Simulation summary

Formula	Symmetry	Theory	RI (long-wavelength limit)	High-frequency dielectric constant	Refractive index at 589 nm	Δn (long-wavelength limit)	Double refraction for 589 nm light	Abbe number
Hg3CdCl8	R-3m, #166	r2SCAN+rVV10 shifted to the HSE06 gap	1.98	3.93	2.04	0.055	0.057	24